1. Ta2V3Sn (P63/mmc), neutral H interstitial, 36-atom cell, from the pure elements: HSE06 (remark: doubtful: it includes the strain energy of another functional's geometry) defect formation energy -0.94 eV
2. Y₃Sn₃Ge (Cmcm): PBEsol (remark: doubtful: the cell and its end members may not have kept one structure) energy of mixing from Y3Ge4 and Y3Sn4 in the Cmcm structure 39.31 meV/atom
3. NbMoS₃Se (Cm), substitutional bismuth on the selenium site (Bi(Se)) (next to 3 Mo), 1 in 6: r2SCAN+rVV10 (remark: doubtful) net spin moment of the cell 2.384 μB
4. Cs₂CaCl₂I₂ (I4/mmm): PBEsol+D3(BJ) elastic Debye temperature 129.2 K
5. K2SrBe2F8 (R-3m), Ga substituting for Be, 1 in 8: r2SCAN-L (remark: doubtful: it includes the strain energy of another functional's geometry) substitution energy 5.07 eV
6. BiGaTeO₆ (P312), (112̄0) face, 10.4 Å film: TM ionization energy 6.98 eV
7. FrZnBi (P6̄m2): PET-MAD-S 1.6 (machine-learned potential) energy of formation -0.35 eV/atom
8. MoTiTe4 (P-6m2), neutral Te-on-Ti antisite, 24-atom cell, from the pure elements: r2SCAN+rVV10 defect formation energy 3.35 eV